First-principles data

gas-phase ion-pair formation e⁻ + InMeBr → InMe⁺ + Br⁻ + e⁻; r2SCAN-D4//ωB97X-D3(BJ) (remark: not checked against measurements); thermochemical threshold E$_{th}$(0 K): 6.44 eV
gas-phase ion-pair formation e⁻ + GeMe3(OSiH3) → GeMe3⁺ + SiH3O⁻ + e⁻; B2GP-PLYP-D3(BJ)//ωB97X-D3(BJ) (remark: not checked against measurements); thermochemical threshold E$_{th}$(0 K): 7.96 eV
gas-phase NH$_{3}$⁺ formation via e⁻ + W(CO)$_{5}$(NH$_{3}$) → W(CO)$_{5}$ + NH$_{3}$⁺ + 2e⁻; ωB97M-V//ωB97X-D3(BJ) (remark: not checked against measurements); thermochemical threshold E$_{th}$(0 K): 11.50 eV
gas-phase dissociative electron attachment e⁻ + ZrCp(NH2)3 → Zr(NH2)3⁻ + Cp; ωB97M-V//ωB97X-D3(BJ) (remark: not checked against measurements); thermochemical threshold E$_{th}$(0 K): 4.06 eV
gas-phase dissociative ionization e⁻ + GaH2Ph → GaHPh⁺ + H + 2 e⁻; r2SCAN-D4//ωB97X-D3(BJ) (remark: not checked against measurements); thermochemical threshold E$_{th}$(0 K): 9.70 eV
gas-phase ion-pair formation e⁻ + Co(CO)(NO)(SMe2) → Co(NO)(SMe2)⁻ + CO⁺ + e⁻; r2SCAN-D4//ωB97X-D3(BJ) (remark: not checked against measurements); thermochemical threshold E$_{th}$(0 K): 15.55 eV
H⁻ production by DEA to gas-phase WH$_{2}$F$_{4}$ with WHF$_{4}$ as the neutral fragment; r2SCAN-D4//ωB97X-D3(BJ) (remark: not checked against measurements); thermochemical threshold E$_{th}$(0 K): 1.58 eV
the gas-phase dissociative electron attachment e⁻ + EtPO3H2 → CH3CH2PO2OH + H⁻, parent molecule: ethylphosphonic acid; B2GP-PLYP-D3(BJ)//ωB97X-D3(BJ) (remark: not checked against measurements); thermochemical threshold E$_{th}$(0 K): 4.27 eV
dissociative electron capture by gaseous SeOF$_{2}$ to give SeOF⁻ and atomic fluorine; r2SCAN-D4//ωB97X-D3(BJ) (remark: not checked against measurements); thermochemical threshold E$_{th}$(0 K): 2.12 eV
gas-phase CoCl$_{2}$⁺ production via e⁻ + CoCl$_{2}$(NH$_{2}$) → CoCl$_{2}$⁺ + NH$_{2}$ + 2e⁻; CCSD(T)//ωB97X-D3(BJ) (remark: not checked against measurements); thermochemical threshold E$_{th}$(0 K): 12.04 eV
gas-phase ion-pair formation e⁻ + Ni(MeCp)H → NiH⁺ + MeCp⁻ + e⁻; ωB97M-V//ωB97X-D3(BJ) (remark: not checked against measurements); thermochemical threshold E$_{th}$(0 K): 9.63 eV
gas-phase dissociative ionization e⁻ + SnH2Me → SnHMe + H⁺ + 2 e⁻; PBE0-D3(BJ)//ωB97X-D3(BJ) (remark: not checked against measurements); thermochemical threshold E$_{th}$(0 K): 15.64 eV
the gas-phase dissociative electron attachment e⁻ + In(NHMe)3 → In(NHMe)2⁻ + NHMe; ωB97M-V//ωB97X-D3(BJ) (remark: not checked against measurements); thermochemical threshold E$_{th}$(0 K): 0.79 eV
process e⁻ + W(OH)$_{2}$ → W(OH) + OH⁻ (dissociative attachment, gas phase); B2GP-PLYP-D3(BJ)//ωB97X-D3(BJ) (remark: not checked against measurements; a ground state's spin is unsure); thermochemical threshold E$_{th}$(0 K): 3.78 eV
the gas-phase dissociative ionization e⁻ + MoCl2Br → MoCl2 + Br⁺ + 2 e⁻; ωB97M-V//ωB97X-D3(BJ) (remark: not checked against measurements); thermochemical threshold E$_{th}$(0 K): 14.94 eV
the gas-phase dissociative electron attachment e⁻ + SbFCl → SbF + Cl⁻; ωB97M-V//ωB97X-D3(BJ) (remark: not checked against measurements); thermochemical threshold E$_{th}$(0 K): -0.24 eV
gas-phase dissociative ionization e⁻ + MoO2MeCl → MoO2Cl⁺ + CH3 + 2 e⁻; B2GP-PLYP-D3(BJ)//ωB97X-D3(BJ) (remark: not checked against measurements); thermochemical threshold E$_{th}$(0 K): 12.11 eV
gas-phase dissociative electron attachment e⁻ + NiCp(OH) → Ni(OH)⁻ + Cp; ωB97M-V//ωB97X-D3(BJ) (remark: not checked against measurements; a ground state's spin is unsure); thermochemical threshold E$_{th}$(0 K): 2.45 eV
gas-phase dissociative ionization e⁻ + Rh(MeCp)(C4H6) → Rh(C4H6)⁺ + MeCp + 2 e⁻, ligand: butadiene; B2GP-PLYP-D3(BJ)//ωB97X-D3(BJ) (remark: not checked against measurements); thermochemical threshold E$_{th}$(0 K): 10.83 eV
gas-phase dissociative electron attachment e⁻ + Ir(Me-amd)(CO)2 → Ir(CO)2⁻ + Me-amd, Me-amd: N,N'-dimethylacetamidinato; r2SCAN-D4//ωB97X-D3(BJ) (remark: not checked against measurements); thermochemical threshold E$_{th}$(0 K): 2.09 eV
gas-phase dissociative ionization e⁻ + AsH2(NHtBu) → AsH(NHtBu) + H⁺ + 2 e⁻; PBE0-D3(BJ)//ωB97X-D3(BJ) (remark: not checked against measurements); thermochemical threshold E$_{th}$(0 K): 16.37 eV
the gas-phase dissociative electron attachment e⁻ + PH2(NH2) → PH(NH2) + H⁻; r2SCAN-D4//ωB97X-D3(BJ) (remark: not checked against measurements; a structure keeps a stray imaginary mode); thermochemical threshold E$_{th}$(0 K): 2.34 eV
gas-phase dissociative ionization e⁻ + Htfac → CF3C(OH)CHCO⁺ + CH3 + 2 e⁻, parent molecule: trifluoroacetylacetone (enol); r2SCAN-D4//ωB97X-D3(BJ); thermochemical threshold E$_{th}$(0 K): 10.54 eV
gas-phase dissociative ionization e⁻ + ZrMeF → ZrF⁺ + CH3 + 2 e⁻; PBE0-D3(BJ)//ωB97X-D3(BJ) (remark: not checked against measurements; a ground state's spin is unsure); thermochemical threshold E$_{th}$(0 K): 9.73 eV
the gas-phase dissociative ionization e⁻ + SiH2(CF3) → SiH(CF3)⁺ + H + 2 e⁻; B2GP-PLYP-D3(BJ)//ωB97X-D3(BJ) (remark: not checked against measurements); thermochemical threshold E$_{th}$(0 K): 12.29 eV
the gas-phase dissociative ionization e⁻ + WHCl4 → WHCl3⁺ + Cl + 2 e⁻; CCSD(T)//ωB97X-D3(BJ) (remark: not checked against measurements); thermochemical threshold E$_{th}$(0 K): 11.08 eV
dissociative ionization of gas-phase SeCl$_{4}$ by electron impact to give SeCl$_{3}$⁺ + Cl + 2e⁻; ωB97M-V//ωB97X-D3(BJ) (remark: not checked against measurements); thermochemical threshold E$_{th}$(0 K): 9.87 eV
gas-phase ion-pair formation e⁻ + Hdmap → dmap⁺ (rearranged) + H⁻ + e⁻, parent molecule: 1-dimethylamino-2-propanol, dmap: 1-dimethylamino-2-propoxyl radical; PBE0-D3(BJ)//ωB97X-D3(BJ) (remark: not checked against measurements); thermochemical threshold E$_{th}$(0 K): 8.59 eV
the gas-phase ion-pair formation e⁻ + TiCl3(NMe2) → TiCl3⁻ + NMe2⁺ + e⁻; PBE0-D3(BJ)//ωB97X-D3(BJ) (remark: not checked against measurements; a ground state's spin is unsure; the ion is taken intact, though it has a lower isomer); thermochemical threshold E$_{th}$(0 K): 9.64 eV
the gas-phase dissociative ionization e⁻ + GeMeF → GeMe⁺ + F + 2 e⁻; PBE0-D3(BJ)//ωB97X-D3(BJ) (remark: not checked against measurements); thermochemical threshold E$_{th}$(0 K): 12.33 eV
gas-phase dissociative ionization e⁻ + InH2(SiMe3) → InH2⁺ + SiMe3 + 2 e⁻; B2GP-PLYP-D3(BJ)//ωB97X-D3(BJ) (remark: not checked against measurements); thermochemical threshold E$_{th}$(0 K): 9.35 eV
I⁻ + MoOCl⁺ ion-pair channel of gas-phase MoOClI under electron impact; r2SCAN-D4//ωB97X-D3(BJ) (remark: not checked against measurements); thermochemical threshold E$_{th}$(0 K): 8.49 eV